DFT results

[mBJ] HK2RbTe (P4/mmm, tetragonal): m_e* = 0.54 mₑ
[rev-vdW-DF2] Ag2CaS3SeSi (P1, triclinic): m_e* = 0.24 mₑ
[PBEsol] ordered In0.4Ga0.4Al0.2P (I-4m2, tetragonal): m_e* = 0.14 mₑ
[r²SCAN] ordered Hg0.25Zn0.75S0.75Te0.25 (P3m1, trigonal) (remark: doubtful: the gap is so narrow that the bands may be inverted): m_e* = 0.11 mₑ